Computed values

Compound, Symmetry, Method, Result
Mo1 Pd1 Pt1, Pmmm, r2SCAN meta-GGA, L* value 82; a* (CIELAB colour) 1; b* (CIELAB color) -4; CIELAB chroma 4
La2YRhAl3Si2, Amm2, r2SCAN meta-GGA, V/N 21.2 Å^3/atom
Ge2 Rh1 Y2, C2/m, r2SCAN meta-GGA, σ_abs/V for a small spherical nanoparticle in water at λ = 400–700 nm 15 μm²/μm³; σ_abs/V for a small spherical nanoparticle in water at λ = 700–1350 nm 6.5 μm²/μm³
Ac2 Cu1 O6 Sn1, C2/m, r2SCAN meta-GGA, V/N 13.7 Å^3/atom
Am1 O8 Sr6, Fm-3m, r2SCAN meta-GGA, minimum Am–O interatomic distance 2.24 Å; minimum Sr–O interatomic distance 2.56 Å
La1 O6 Sb1 Sr2, P21/c, r2SCAN meta-GGA, dE_g/dP 36.1 meV/GPa; theoretical band-gap deformation potential dE_g/d ln V -4.71 eV; theoretical hydrostatic deformation potential of the lowest direct gap (dE/d ln V) -5.84 eV; bulk modulus under hydrostatic loading 130 GPa
Ba3Lu2O5Se, P4/mmm, r2SCAN meta-GGA, rigidity modulus 36.8 GPa; tensile modulus 95.6 GPa; Poisson's ratio 0.30; density 7.10 g/cm3; bulk modulus under hydrostatic loading 73.9 GPa; universal elastic anisotropy index 0.87
CrSi2, I4/mmm, r2SCAN meta-GGA, chromium 3d occupation number per atom 5.6; normalized first moment of the occupied Cr 3d projected density of states about EF -2.26 eV; silicon 3p occupation number per atom 2.7; normalized first moment of the occupied Si 3p projected density of states about EF -5.24 eV
Al12 La1 Mg16, I-43m, r2SCAN meta-GGA, lanthanum 5d occupation number per atom 2.9; normalized first moment of the occupied La 5d projected density of states about EF -2.60 eV; lanthanum 4f occupation number per atom 0.2; normalized first moment of the occupied La 4f projected density of states about EF -1.49 eV; aluminum 3p occupation number per atom 2.9; normalized first moment of the occupied Al 3p projected density of states about EF -3.13 eV
Ga3 Ge2 Mn5, Cmcm, r2SCAN meta-GGA, V/N 15.3 Å^3/atom
Ga1 Ni2 Rh1 Sc4, R-3m, r2SCAN meta-GGA, magnetic moment 0.00 μB/atom
Sr6GaN2, C2/m, r2SCAN+rVV10, minimum Sr–N interatomic distance 2.53 Å; minimum Sr–Ga interatomic distance 3.17 Å